formula & space group & system & functional & average nearest-neighbor outward relaxation at the defect site [Å] & largest host-atom relaxation distance [Å] \\
\hline
YAl4Sn & F-43m & neutral Sn vacancy (V_Sn), simulation box of 48 atoms & DFT-r2SCAN & -0.013 & 0.057 \\
Ca2MnTaO6 & P2_1/m & neutral Ca vacancy (V_Ca) (site 2 of 2), simulation box of 40 atoms & DFT-r2SCAN & 0.129 & 0.229 \\
SnGeTe2 & Pm & neutral Ge-on-Sn antisite (site 2 of 2), 32-atom cell & DFT-PBEsol & -0.088 & 0.124 \\
La4Cu3S4O4 & Fmm2 & neutral O vacancy (V_O) (site 1 of 2), simulation box of 30 atoms & DFT-r2SCAN & 0.198 & 0.228 \\
Hf2Cu3Ga & Fmmm & neutral Hf vacancy (next to 8 Cu, 4 Ga and 2 Hf), 36-atom cell & DFT-r2SCAN & -0.042 & 0.163 \\
Cs2TcF6 & P-3m1 & neutral F vacancy (V_F), simulation box of 27 atoms & DFT-r2SCAN & -0.017 & 0.277 \\
Sc3Co2In4 & P-6 & neutral Co vacancy (9-fold site), 27-atom cell & DFT-r2SCAN & -0.007 & 0.083 \\
BaSO4 & Pnma & neutral O vacancy (V_O) (site 2 of 3), simulation box of 48 atoms & DFT-r2SCAN & -0.164 & 0.180 \\